wurtzite ZnS (space group P63mc), -3% uniaxial strain along [0001]
functional: HSE06@PBE
calculated Eg: 3.53 eV
lab value: unstrained ZnS (2H, P63mc): band gap 3.91 eV (2 K, gap at Gamma)

Al2AsSb (space group P-4m2), at 2 GPa
functional: r²SCAN
reciprocal of the direction-averaged inverse hole effective mass: 0.233 m₀